Formula & Symmetry & Functional & Threshold energy for direct absorption of 1 per micrometer [eV] & Calculated absorption threshold measured from the band-gap energy [eV] & Threshold energy for direct absorption of 10 per micrometer [eV] & Direct absorption coefficient at 589 nm [per μm] & Photovoltaic efficiency limit of a 0.5 μm film from direct optical transitions [%] \\
\hline
Ba3Fe2WO9 & P63mc & r2SCAN+U shifted to the HSE06 gap & 3.72 & 0.14 & 4.25 & 0.00 & 0.6 \\
Zn$_2$BiSbO$_6$ & R3 & r2SCAN shifted to the HSE06 gap & 3.95 & 0.40 & 4.41 & 0.00 & 0.0 \\
SnZnP$_2$O$_7$ & P$\bar{1}$ & r2SCAN shifted to the HSE06 gap & 4.35 & 0.08 & 4.49 & 0.00 & 0.0 \\
Sr$_2$CaWO$_6$ (strontium calcium tungsten oxide) & Pmmn & r2SCAN shifted to the HSE06 gap & 4.63 & 0.31 & 4.94 & 0.00 & 0.0 \\
C$_{18}$H$_{14}$ClN$_3$O$_3$ & P$\bar{1}$ & r2SCAN+rVV10 shifted to the HSE06 gap & 4.24 & 0.06 & 4.51 & 0.00 & 0.0 \\
Rb$_2$TlV$_2$F$_7$ (rubidium thallium vanadium fluoride) & I4/mmm & r2SCAN+U shifted to the HSE06 gap & 3.57 & 0.70 & 5.92 & 0.00 & 2.5 \\
C14H14AgN5O3 & P2/c & r2SCAN+rVV10 shifted to the HSE06 gap & 3.13 & 0.16 & 3.64 & 0.00 & 2.2 \\
zircon-type VEuO$_4$ & - & r2SCAN shifted to the HSE06 gap & 3.51 & 0.08 & 3.73 & 0.00 & 1.2 \\